Crystal, Symmetry, Case, Functional, Mean distance to the closest neighbouring atom [Å], Separation of the film's two opposite outermost atomic planes [Å], Smallest interatomic separation [Å]
HfTiO4, P21, "(001) surface, 15.1 Å film", DFT (PBEsol), 1.969, 14.35, 1.885